| Formula | Space group | Theory | Magnetic moment [μB per atom] |
|---|---|---|---|
| Rb2NiPdF6 | R3m | r2SCAN+U | 0.20 |